DFT results

We ran PET-OMat-S (machine-learned potential) on Li6Cl4IBr [Cmmm] and found that its cell volume per atom is 19.7 A^3/atom.
When a free-standing 2D crystal of CdI2-type ferrous bromide (number of layers: 1) is calculated with LDA (VWN), the mean density of states in a window of roughly ±0.2 eV centred on E_F is 1.011 states/eV per atom, the spin polarization P close to the Fermi level is -100 % and the maximum site-projected spin moment is 3.453 Bohr magnetons.